First-principles data

Ge1 Hf1 O6 Pb1 Sr1 (F-43m, No. 216) by r2SCAN => enthalpy of formation -2.62 eV atom⁻¹
F5 Gd1 K1 Li1 (P2$_{1}$/c, No. 14) by r2SCAN => enthalpy of formation -3.76 eV atom⁻¹
Fe2 Ge1 Mn1 (P4/mmm, No. 123) by r2SCAN => enthalpy of formation -0.09 eV atom⁻¹
Sr1 Zn12 (I4/mmm, No. 139) by r2SCAN => enthalpy of formation -0.14 eV atom⁻¹
Be7 Cd1 Cu16 Si7 Sn1 Te32 (P-42m, No. 111) by HSEsol => enthalpy of formation -0.26 eV atom⁻¹
Cs2KNbF6 (I4/mmm) by r2SCAN => enthalpy of formation -3.08 eV atom⁻¹
Cd4(OH)S3Br (P21/m) by HSE06+D3 => enthalpy of formation -0.85 eV atom⁻¹
B6 Ga3 Ni20 (Fm-3m, No. 225) by r2SCAN => enthalpy of formation -0.32 eV atom⁻¹
Co2 Mo1 Si2 Ti1 (Pmn2$_{1}$, No. 31) by r2SCAN => enthalpy of formation -0.62 eV atom⁻¹
H1 O3 P1 Sn1 (C2/m, No. 12) by r2SCAN => enthalpy of formation -1.61 eV atom⁻¹
Al1 Co2 P1 (P4/mmm, No. 123) by r2SCAN => enthalpy of formation -0.30 eV atom⁻¹
Li2Mg30Zn8O39 (P4/mmm) by r2SCAN => enthalpy of formation -2.63 eV atom⁻¹
GdY2Sc2ZrO12 (P1) by r2SCAN => enthalpy of formation -3.20 eV atom⁻¹
Sc1 Te3 (P2$_{1}$/m, No. 11) by vdW-DF-cx => enthalpy of formation -0.72 eV atom⁻¹
Ge2 Hf2 P1 S1 (P4/nmm, No. 129) by r2SCAN => enthalpy of formation -0.99 eV atom⁻¹
Cu2 O3 Si1 (Amm2, No. 38) by r2SCAN => enthalpy of formation -1.62 eV atom⁻¹